First-principles data

1. manganese chromium oxide MnCr5O16 (P21/c, no. 14), element: Li: r²SCAN average voltage V_ave on Li uptake 4.30 V, gravimetric capacity when filled with Li 92 mAh/g
2. Ru8B7P (Amm2, no. 38): r²SCAN magnetic moment per atom 0.00 μB/atom
3. HfTe2Se3 (Cmcm): r²SCAN magnetic moment per atom 0.00 μB/atom
4. manganese chloride MnCl3 (C2/m, no. 12): r²SCAN+U maximum on-site magnetic moment 3.74 Bohr magnetons, saturation magnetic polarisation Js 0.00 T, energy change from FM to the most stable non-FM ordering -18 meV per magnetic atom